Task: estimate the TASK on r²SCAN geometries result for Si-substituted GaSb (F-43m, Ga-site dopant fraction 6.25%, dopant concentration 1.1×10²¹ cm⁻³) (periodic doping, neutral charge state, lattice vectors held at pristine r2SCAN+rVV10 values, SOC off) (remark: the same calculation in HSE06 missed its lab check; the sampled k-points may miss some valleys).
Answer: increase in the absorption threshold energy on adding the same number of electrons to the undoped host in jellium 0.744 eV, optical effective mass for the same electron doping modelled by a uniform neutralising background instead of dopants 0.202 m_e and Drude plasma frequency of the pristine host with the same electron concentration and a uniform compensating background 2.74 eV

Q: What does r2SCAN give for P-doped In2O3 (Ia-3, 9.5×10²⁰ cm⁻³, 3.12% of In sites substituted) (neutral dopants periodically arranged on sites of symmetry 2 with 6-fold oxygen coordination, undoped lattice constants from r2SCAN, SOC omitted) (remark: the same calculation in HSE06 missed its lab check)?
A: The Burstein–Moss shift of the undoped host at the same electron concentration in the rigid-band approximation is 1.716 eV, the electron optical mass (pristine host, rigid-band model, same carrier concentration) is 0.463 m_e and the unscreened plasma energy Ep for an equal density of conduction electrons in the frozen band structure of the undoped crystal is 2.38 eV.